Simulation summary

Calculations on MgLaAu2Zn2(11-20) surface (#164) (4.5 Å thick) with DFT (PBEsol) yield a work function of 4.0 eV.

With DFT (PBEsol), we obtain for a (110) film of TiAu2Al (about 9 Å thick, with In for the outermost Al) a work function of 4.4 eV.

Calculations on BaLaNi$_{2}$As$_{2}$(11$\bar{2}$0) surface (#164) (8.2 Å thick film) with DFT (PBEsol) yield a work function of 3.4 eV.

With optPBE-vdW, we obtain for a slab model of the (10$\bar{1}$0) surface of Pd$_{2}$AuCuSn$_{4}$ (film thickness ~11 Å) a work function of 4.4 eV.

Calculations on Hf$_{4}$VC$_{5}$(110) surface (#139) (9.1 Å thick film) with DFT (r2SCAN) yield a work function of 3.8 eV.

With optB88-vdW, we obtain for the (11-20) surface of YScAu2Ga2 (P-3m1) (6.6 Å film) a work function of 4.5 eV.

With vdW-DF-C09, we obtain for the (10-10) surface of Y3IrAu2In3 (P-62m) (19.8 Å film) a work function of 3.1 eV.

Calculations on a (0 0 1)-oriented surface of wolframite-type FeMoO4 (9.8 Å thick) with DFT (PBEsol) yield a work function of 5.9 eV.

With DFT (r2SCAN), we obtain for Hf$_{6}$NiSe$_{2}$(10$\bar{1}$0) surface (#189) (6.3 Å thick film) a work function of 3.8 eV.

Calculations on Zr$_{6}$AlN(11$\bar{2}$0) surface (#148) (8.4 Å thick film) with DFT (PBEsol) yield a work function of 3.6 eV.

With hybrid DFT (HSE06), we obtain for a P-for-O substitution in a sheet of GeO (on 1 of 16 sublattice sites) (remark: doubtful) a work function of 5.3 eV.

With hybrid DFT (HSE06), we obtain for BaYIn$_{2}$(110) surface (#123) (11.0 Å thick film) a work function of 3.1 eV.

With DFT-LDA, we obtain for Sc$_{2}$NiGa(110) surface (#123) (4.5 Å thick film) a work function of 3.8 eV.

Calculations on ordered Sb$_{2}$Se$_{1.5}$Te$_{1.5}$(001) surface (#71) (10.8 Å thick film) with HSEsol (remark: doubtful) yield a work function of 4.5 eV.

Calculations on Ca$_{4}$La(11$\bar{2}$0) surface (#166) (5.7 Å thick film) with DFT (PBEsol) yield a work function of 2.9 eV.

Calculations on a (100) film of HfGe2 (about 8 Å thick) with DFT (r2SCAN) yield a work function of 4.6 eV.